Calculations on the reaction Ti(CH3)(NH2)Cl3* → Ti(NH2)Cl3* + CH3* on N/Ti-terminated TiN(100) with harmonic transition-state theory on r2SCAN+rVV10//rev-vdW-DF2 (remark: the same calculation in rev-vdW-DF2 missed its lab check on barriers) yield a decadic logarithm of the forward rate coefficient in s⁻¹ at 200 °C of -0.2, a decadic logarithm of the forward rate coefficient in s⁻¹ at 300 °C of 1.9, a decadic logarithm of the forward rate coefficient in s⁻¹ at 400 °C of 3.4 and a 300 °C reverse rate constant per site at unit coverages, log10(k/s⁻¹) of -2.6. Calculations on the reaction Ni(CO)4* → Ni(CO)3* + CO* on Ni/Si-terminated NiSi(111) precovered with 2.6 H per nm² (slab cell with a surface area of 1.16 nm²) with harmonic transition-state theory on rev-vdW-DF2 (remark: this method missed its lab check on clean surfaces' barriers; an adsorbed state may be short-lived; only an estimate, as no saddle converged; may be too fast, as any rise to the separated fragments isn't counted) yield a decadic logarithm of the forward rate coefficient in s⁻¹ at 200 °C of 11.8, a decadic logarithm of the forward rate coefficient in s⁻¹ at 300 °C of 11.9 and a decadic logarithm of the forward rate coefficient in s⁻¹ at 400 °C of 12.0.